DFT results

Crystal; Symmetry; System; Functional; net magnetic moment μ [μB/atom]
calcium magnesium rhodium oxide (Ca₂MgRhO₆); R-3; lattice parameters set to Sr₂MgRhO₆ values; PBEsol; 0.3
Co₄SiGe; Pmc2₁; lattice parameters set to Ru₄SiGe values; HSE06; 1.1